Calculated properties

With r2SCAN, we obtain for Ga2Nb3B4 (Immm) a crystal density of 7.42 g/cm3, an energy above the convex hull of competing phases of 52 meV/atom, an E_coh of 6.13 eV per atom and a N(EF) of 0.27 per eV per atom.
Calculations on Mn2LaGe2 (I4/mmm) with r2SCAN yield a crystal density of 6.63 g/cm3, an energy above the convex hull of competing phases of -131 meV/atom and a N(EF) of 0.42 per eV per atom.
Calculations on Sr4As2O (P4/nmm) with r2SCAN yield a crystal density of 4.25 g/cm3, an energy above the convex hull of competing phases of 70 meV/atom and an E_coh of 4.03 eV per atom.
With r2SCAN, we obtain for Ca13Li2Ge18N32 (C2) a crystal density of 4.47 g/cm3, an energy above the convex hull of competing phases of 99 meV/atom and an E_coh of 4.53 eV per atom.
Calculations on Sr3Si2C12 (P-6m2) with r2SCAN yield a crystal density of 3.35 g/cm3, an energy above the convex hull of competing phases of 15 meV/atom, an E_coh of 6.39 eV per atom and a N(EF) of 0.28 per eV per atom.
Calculations on Ti5Ca6H4O14 (P1) (no spin) with r²SCAN+U yield a crystal density of 3.45 g/cm3.
With r2SCAN, we obtain for La2Gd2Si2O7S3 (I41/amd) a crystal density of 5.63 g/cm3, an energy above the convex hull of competing phases of -7 meV/atom and an E_coh of 6.56 eV per atom.
With r2SCAN, we obtain for AlPt8 (I4/mmm) a crystal density of 19.49 g/cm3, an energy above the convex hull of competing phases of -13 meV/atom, an E_coh of 5.79 eV per atom and a N(EF) of 0.96 per eV per atom.
With rev-vdW-DF2, we obtain for Tl2SrO2 (P63/mmc) a crystal density of 8.40 g/cm3 and an energy above the convex hull of competing phases of 48 meV/atom.
Calculations on Ru5Sc2YSi (R-3m) with r2SCAN yield a crystal density of 8.00 g/cm3, an energy above the convex hull of competing phases of 74 meV/atom, an E_coh of 5.87 eV per atom and a N(EF) of 0.69 per eV per atom.
Calculations on Rh2NiTi (P4_2/mmc) with r2SCAN yield a crystal density of 9.87 g/cm3, an energy above the convex hull of competing phases of 5 meV/atom, an E_coh of 5.66 eV per atom and a N(EF) of 0.72 per eV per atom.
With r2SCAN, we obtain for ZrHf3O (Cm) a crystal density of 11.49 g/cm3, an energy above the convex hull of competing phases of 59 meV/atom, an E_coh of 6.67 eV per atom and a N(EF) of 0.53 per eV per atom.
Calculations on Rb2CaF4 (I4/mmm) with r2SCAN yield a crystal density of 3.48 g/cm3, an energy above the convex hull of competing phases of 6 meV/atom and an E_coh of 4.49 eV per atom.
Calculations on SnInPt (P4/mbm) with r2SCAN yield a crystal density of 11.54 g/cm3, an energy above the convex hull of competing phases of 162 meV/atom, an E_coh of 4.18 eV per atom and a N(EF) of 0.34 per eV per atom.
With r2SCAN, we obtain for Li8Sr8Mg2Ga8Al13SiN31 (P1) a crystal density of 4.27 g/cm3, an energy above the convex hull of competing phases of 43 meV/atom and an E_coh of 4.64 eV per atom.
Calculations on Mo3Ca2O8 (P-1) with r²SCAN+U+rVV10 yield a crystal density of 4.77 g/cm3 and an energy above the convex hull of competing phases of 59 meV/atom.
Calculations on Ta3Ga2B4 (Immm) with r2SCAN yield a crystal density of 11.81 g/cm3, an energy above the convex hull of competing phases of 89 meV/atom, an E_coh of 6.59 eV per atom and a N(EF) of 0.23 per eV per atom.
With r²SCAN+rVV10, we obtain for BaCuP (P63/mmc) a crystal density of 5.58 g/cm3, an E_coh of 4.20 eV per atom and a N(EF) of 0.113 per eV per atom.
With r²SCAN+rVV10, we obtain for KC6 (P6_3/mmc) a crystal density of 2.20 g/cm3, an E_coh of 6.79 eV per atom and a N(EF) of 0.225 per eV per atom.
With r²SCAN+rVV10, we obtain for BiCu2Ba7 (P3m1) a crystal density of 4.19 g/cm3, an energy above the convex hull of competing phases of 100 meV/atom, an E_coh of 2.85 eV per atom and a N(EF) of 0.49 per eV per atom.
With r2SCAN, we obtain for Ti3Ni2Pt6Cu (P4/mmm) a crystal density of 14.74 g/cm3, an energy above the convex hull of competing phases of 54 meV/atom, an E_coh of 5.88 eV per atom and a N(EF) of 0.68 per eV per atom.
With r2SCAN, we obtain for Nb5TaK6O18 (Pm) a crystal density of 4.99 g/cm3 and an E_coh of 6.01 eV per atom.
With r2SCAN, we obtain for SnNb2B3 (Immm) a crystal density of 7.08 g/cm3, an energy above the convex hull of competing phases of 51 meV/atom, an E_coh of 6.41 eV per atom and a N(EF) of 0.32 per eV per atom.
Calculations on Ba4SrH4(CN2)3 (C2/m) with r2SCAN yield a crystal density of 3.54 g/cm3, an energy above the convex hull of competing phases of 33 meV/atom and an E_coh of 4.75 eV per atom.